We ran PBEsol on HSE06 geometries on Be on Al's site in alpha-Al2O3 in R-3c (charge +2, spin 3/2, about C3 symmetry, nucleus: Al with 6 O at 1.85 to 1.97 Å, 3.41 Å from the atom with the most spin, mean of 3 alike) (remark: the isotropic part lacks core polarization) and found that its isotropic component of the aluminum-27 hyperfine interaction is -1.65 MHz and its ²⁷Al anisotropic hyperfine constant b (A∥ = a + 2b) is 0.22 MHz.
We ran PBEsol on HSE06 geometries on a Hf–Ti defect pair ($\mathrm{Hf_{Al}}$–$\mathrm{Ti_{Al}}$) in wurtzite AlN (charge -1, spin 3/2, about C1 symmetry, nucleus: Al with 4 N at 1.80 to 1.91 Å, 3.2 Å from the atom with the most spin) (remark: the ground state is unsure; the isotropic part lacks core polarization) and found that its isotropic component of the aluminum-27 hyperfine interaction is 18.5 MHz and its ²⁷Al anisotropic hyperfine constant b (A∥ = a + 2b) is 1.03 MHz.